Within PBEsol, HfAl (#187) (+2% [1-100] uniaxial strain) is found to have a computed electronic band gap of 0.00 eV.
Within PBEsol, InVGe2 (#160) is found to have a density of electronic states g(E) within roughly 0.2 eV on either side of the Fermi level of 0.504 states/eV per atom and a ⟨vF⟩ of 4.062 10⁵ m/s.
SnSSe (#156) was studied in GW (G0W0 from PBE), where its computed Eg^dir equals 1.468 eV.
RhNiCu (#107) ((001) biaxial strain, ε = +2%) was studied in PBE (remark: doubtful), where its ⟨σ∥⟩ (tension positive) equals 2.511 GPa.
YGe3 (Cmcm) (-3% biaxial strain in the (001) plane, other dimensions held) was studied in PBEsol, where its density of electronic states g(E) within roughly 0.2 eV on either side of the Fermi level equals 0.305 states/eV per atom, its strain energy equals 22.46 meV/atom and its ⟨σ∥⟩ (tension positive) equals -6.439 GPa.
Within r2SCAN, LiIn7 (#187) (fixed LiMg7 cell) is found to have a density of electronic states g(E) within roughly 0.2 eV on either side of the Fermi level of 0.386 states/eV per atom.
Within PBEsol, WIr3O8 (R-3) (+1.2% biaxial strain in the (0001) plane) is found to have a unit cell dimension a of 7.017 Å, a lattice parameter c of 8.374 Å, a ρ of 12.40 g/cm³, a mean nearest-neighbor separation of 1.997 Å, a shortest W–neighbor distance in the first coordination shell of 1.983 Å and a maximum distance from W to its first-shell neighbors of 1.983 Å.
Ag2NiGeO4 (#25) ((001) biaxial strain, ε = -1%) was studied in PBEsol, where its unit cell dimension a equals 2.818 Å, its unit cell dimension b equals 3.726 Å, its lattice parameter c equals 8.850 Å, its ρ equals 7.347 g/cm³, its mean nearest-neighbor separation equals 2.004 Å and its shortest O–neighbor distance in the first coordination shell equals 1.841 Å.
Within PBE, CsCl-type LiAu (Pm-3m) is found to have a K0 of 58 GPa.
Within MACE-MPA-0+D3(BJ) (machine-learned potential), GaAl2BN4 (#187) (remark: doubtful: it relaxed to a cell whose proportions differ from the given one's by over 8%) is found to have a Hill-averaged shear modulus GH of 22.50 GPa, a polycrystalline Young's modulus (Hill) of 61.82 GPa, a C11 of 321.6 GPa, a C12 of 298.1 GPa, a C13 of 18.46 GPa and a C33 of 15.67 GPa.
Within rVV10, tin monocarbide (#156) is found to have a formation energy from the elements of 1.19 eV per atom.
Within rev-vdW-DF2, SnHfO3 (#148) (-4.5% biaxial strain parallel to (0001), zero out-of-plane strain) is found to have a mean nearest-neighbor separation of 2.067 Å, a shortest O–neighbor distance in the first coordination shell of 2.050 Å and a maximum distance from O to its first-shell neighbors of 2.134 Å.
Within PBEsol, TaHf7Si8 (Pmmm) is found to have an average volume per atom of 16.8 Å^3/atom.
Mg5ZnO6 (#12) (-3% biaxial strain parallel to (001), zero out-of-plane strain) was studied in rigid-ion Morse (force field), where its strain energy equals 24.01 meV/atom and its ⟨σ∥⟩ (tension positive) equals -14.64 GPa.
A freestanding sheet of ordered Mo0.25W0.75Se2 (both in-plane lattice constants changed by +3%) was studied in PBEsol, where its valence band maximum below the vacuum level equals 5.34 eV.
barium fluorohydride (#216) was studied in HSE06@PBE, where its computed electronic band gap equals 4.88 eV.